DFT results

RPBE gives HfZr₂TiO₈ [P2/m, monoclinic] (remark: doubtful) a harmonic mean of the directional hole effective masses of 0.702 m_e.